Computed values

1. BaBiAuO2 [P21/m]: r2SCAN+rVV10 ρ_calc 8.68 g/cc, cohesive energy E_c 4.39 eV atom⁻¹
2. SrPb2(PF6)F5 [P1]: r2SCAN meta-GGA ρ_calc 5.29 g/cc, signed distance to the hull of all other phases (positive above) 40 meV per atom, cohesive energy E_c 4.35 eV atom⁻¹
3. Ba4GeSiO4 [Pmn21]: r2SCAN meta-GGA ρ_calc 5.20 g/cc, signed distance to the hull of all other phases (positive above) 35 meV per atom, cohesive energy E_c 5.25 eV atom⁻¹
4. BiScSe3 [Pnma]: r2SCAN+rVV10 ρ_calc 6.15 g/cc, signed distance to the hull of all other phases (positive above) 17 meV per atom, cohesive energy E_c 4.16 eV atom⁻¹
5. Ti3O2F5 [Immm]: r2SCAN meta-GGA ρ_calc 3.91 g/cc, signed distance to the hull of all other phases (positive above) 42 meV per atom, cohesive energy E_c 5.86 eV atom⁻¹, N(E_F) 0.34 per eV per atom
6. Rb2ZnMn2S4 [P42/nnm]: r2SCAN meta-GGA ρ_calc 3.55 g/cc, signed distance to the hull of all other phases (positive above) 37 meV per atom, cohesive energy E_c 3.58 eV atom⁻¹
7. Zr4RuB2As [I4/mcm]: r2SCAN meta-GGA ρ_calc 7.37 g/cc, cohesive energy E_c 6.41 eV atom⁻¹, N(E_F) 0.681 per eV per atom
8. CsN3 [P4/mmm]: r2SCAN+rVV10 ρ_calc 3.30 g/cc, signed distance to the hull of all other phases (positive above) 20 meV per atom, cohesive energy E_c 4.02 eV atom⁻¹ [lab value: CsN3 (I4/mcm): density = 3.5 g/cm³ (approximate)]
9. monoclinic HfO2: GGA-PBE ρ_calc 9.85 g/cc, signed distance to the hull of all other phases (positive above) -350 meV per atom, cohesive energy E_c 7.68 eV atom⁻¹ [lab value: density = 10.108 g/cm³ (monoclinic, baddeleyite type, 298 K, X-ray density), cohesive energy = 7.81 eV per atom (monoclinic, atomization enthalpy at 298 K, thermochemical cycle)]
10. Fe3Co3RhAs [R-3m]: r2SCAN meta-GGA ρ_calc 8.83 g/cc, signed distance to the hull of all other phases (positive above) 175 meV per atom, cohesive energy E_c 4.69 eV atom⁻¹, N(E_F) 0.46 per eV per atom
11. Fe3V2O8 [P-1]: r2SCAN+U ρ_calc 4.63 g/cc, signed distance to the hull of all other phases (positive above) 81 meV per atom
12. TlI7 [P4/mbm]: r2SCAN+rVV10 ρ_calc 5.60 g/cc, cohesive energy E_c 1.72 eV atom⁻¹
13. Be2InF7 [C2]: GGA-PBE ρ_calc 3.29 g/cc, signed distance to the hull of all other phases (positive above) 22 meV per atom, cohesive energy E_c 4.72 eV atom⁻¹
14. NaTe [P42/mnm]: r2SCAN+rVV10 ρ_calc 3.14 g/cc, signed distance to the hull of all other phases (positive above) 109 meV per atom, cohesive energy E_c 2.56 eV atom⁻¹
15. GdAuSn [P63mc]: r2SCAN meta-GGA ρ_calc 10.94 g/cc, signed distance to the hull of all other phases (positive above) 32 meV per atom, cohesive energy E_c 4.45 eV atom⁻¹, N(E_F) 0.12 per eV per atom
16. BeMnCrO4 [P21/c]: r2SCAN+U ρ_calc 4.62 g/cc